First-principles data

compound	space group	system	functional	remark	result
AuAl2	Fm-3m, No. 225	fluorite phase, (001)[100] shear deformation with the remaining strain components free to relax	r2SCAN	the structure may change to another form before the highest stress	strain normal to the plane (at 14.9% shear strain) -2.9 %; strain normal to the plane (at 15.8% shear strain) -3.3 %; strain normal to the plane (at 17.5% shear strain) -3.9 %; strain normal to the plane (at 21% shear strain) -5.4 %; strain normal to the plane (at 23.2% shear strain) -6.1 %; strain normal to the plane (at 24.5% shear strain) -6.4 %
SiH3* on Si-terminated NiSi2(111)	-	-	rev-vdW-DF2	-	net Bader charge on the adsorbate 0.10 e; work function change on adsorption (one adsorbate per 1.15 nm²) -0.03 eV; highest harmonic wavenumber of the adsorbate 2141 cm-1
one N atom replacing one O atom in amorphous Ga-Zn oxide (Ga:Zn atomic ratio 2:1)	-	in place of an O atom that had two Ga neighbors at 1.83 and 1.94 Å and one Zn neighbor at 2.09 Å	r2SCAN	a learned potential made the glass; not checked against measurements, and a related check on crystals missed; one site in one model	reaction energy of filling the O vacancy (negative if favourable) (from ½N2, charge 0 when empty and -1 when filled, Fermi level at the conduction band minimum) -0.13 eV; reaction energy of filling the O vacancy (negative if favourable) (from ½N2, charge +2 when empty and -1 when filled, Fermi level at the conduction band minimum) -0.91 eV
tetragonal Mo5Si3	-	-	RPBE//rev-vdW-DF2	-	harmonic enthalpy of formation at 298 K -0.385 eV/atom